Computed values

Within transition-state theory on rev-vdW-DF2//r²SCAN+rVV10, the reaction HfCp(OMe)3 → Hf(C5H5)(OMe)2* + OMe* (HfCp(OMe)3 = (cyclopentadienyl)trimethoxohafnium) at a full inhibitor layer of acetylacetone (enol) (bound by Hacac → C5H7O2* + ½ H2; 2.7 per nm²) on bare Cu(111) (1.48 nm² cell, gas at 10 Pa) (remark: not checked against measurements; an unconfirmed saddle; the inhibitors move aside, over an unknown barrier; with estimated vibrations) is found to have a Arrhenius activation energy of the reaction from the adsorbed state (250 °C) of 0.46 eV, a log10 of the rate constant of the reaction from the adsorbed state in s⁻¹ (250 °C) of 6.1 and a log10 of the forward rate per site in s⁻¹, ignoring the reverse reaction (250 °C) of -4.9.

Within transition-state theory on HSE06-D3(BJ)//r²SCAN+rVV10, bis(ethylcyclopentadienyl)ruthenium adsorbed on a full inhibitor layer of aniline (bound by aniline + OH* → C6H6N* + H2O; 4.6 per nm²) on hydroxylated monoclinic HfO2(-111), with 2.3 terminal OH and 2.3 bridging OH per nm² (1.31 nm² cell, gas at 10 Pa) (remark: not checked against measurements; with estimated vibrations) is found to have a log10 of the equilibrium fractional coverage by the intact molecule, ignoring reactions (250 °C) of -8.9.

The reaction MoCl5 → MoCl4* + Cl* at a full inhibitor layer of acetone (bound by acetone → C3H5O* + ½ H2; 3.4 per nm²), less one molecule per cell, on bare TiN(100) (1.78 nm² cell) was studied in rev-vdW-DF2//r²SCAN+rVV10 (remark: not checked against measurements; from a constrained structure, not a true saddle), where its transition-state energy (relative to the separated reactants) equals -2.59 eV, its activation barrier (from the adsorbed state) equals 0.86 eV and its shift of the transition-state energy by the inhibitor (inhibited less uninhibited surface, each at its best site) equals 2.24 eV.

Within transition-state theory on rev-vdW-DF2//r²SCAN+rVV10, the reaction Ru(tmm)(CO)3 → Ru(tmm)(CO)2* + CO (Ru(tmm)(CO)3 = tricarbonyl(trimethylenemethane)ruthenium) on α-cristobalite SiO2(101) with 4.9 Q³ silanols per nm² (1.63 nm² periodic slab, gas held at 10 Pa) (remark: this method missed its lab check on sticking probabilities; a lower path may exist) is found to have a log10 of the net rate per site in s⁻¹, ignoring competing reactions (150 °C) of -14.9, a log10 of the net rate per site in s⁻¹, ignoring competing reactions (250 °C) of -12.1, a log10 of the net rate per site in s⁻¹, ignoring competing reactions (350 °C) of -10.1 and a log10 of the net rate per site in s⁻¹, ignoring competing reactions (450 °C) of -8.7.

The reaction Ru(tmm)(CO)3 → Ru(tmm)(CO)2* + CO (Ru(tmm)(CO)3 = tricarbonyl(trimethylenemethane)ruthenium) at a full inhibitor layer of aniline (bound by aniline → C6H6N* + H*; 2.7 per nm²) on clean amorphous Al2O3 (1.11 nm² periodic slab, gas held at 10 Pa) was studied in transition-state theory on rev-vdW-DF2//r²SCAN+rVV10 (remark: not checked against measurements; an unconfirmed saddle; one patch of a glass that a learned potential made; with estimated vibrations), where its log10 of the net rate per site in s⁻¹, ignoring competing reactions (150 °C) equals -22.3, its log10 of the net rate per site in s⁻¹, ignoring competing reactions (250 °C) equals -17.9 and its log10 of the net rate per site in s⁻¹, ignoring competing reactions (350 °C) equals -15.0.

Within optB88-vdW//r²SCAN+rVV10, the reaction C4H11OSi* → CH2* + C3H9OSi* at a full inhibitor layer of methoxytrimethylsilane (bound by SiMe3(OMe) → SiC4H11O* + ½ H2; 2.5 per nm²) on pristine Ru(0001) (1.57 nm² supercell) (remark: r2SCAN+rVV10 missed its lab check on layers' densities and losses; some of the layer's molecules broke further as it was packed; the products may lie far above their lowest places) is found to have a reaction energy (to the adsorbed products) of -0.34 eV.

The reaction ZnEt2 → C4H9Zn* + H* (by C-H scission; ZnEt2 = diethylzinc) at a full inhibitor layer of butanethiol (bound by BuSH → C4H9S* + ½ H2; 5.9 per nm²), less one molecule per cell, on pristine Mo(110) (1.54 nm² periodic slab, gas held at 10 Pa) was studied in transition-state theory on optB88-vdW//r²SCAN+rVV10 (remark: not checked against measurements; from a constrained structure, not a true saddle; other bonds change too; the top may be a constrained point on the way into the layer; with estimated vibrations), where its Arrhenius activation energy of the reaction from the adsorbed state (250 °C) equals 0.37 eV, its log10 of the rate constant of the reaction from the adsorbed state in s⁻¹ (250 °C) equals 8.5, its log10 of the reverse rate constant in s⁻¹ (250 °C) equals 0.0 and its log10 of the reaction probability per collision (250 °C) equals -4.3.

The reaction Al(iBu)3 → Al(iBu)2* + iBu* (Al(iBu)3 = triisobutylaluminium) at a full inhibitor layer of aniline (bound by aniline → C6H6N* + ½ H2; 2.7 per nm²), less one molecule per cell, on pristine W(110) (1.48 nm² supercell) was studied in optB88-vdW//r²SCAN+rVV10 (remark: not checked against measurements), where its reaction energy (from the separated reactants to the adsorbed products) equals -1.61 eV.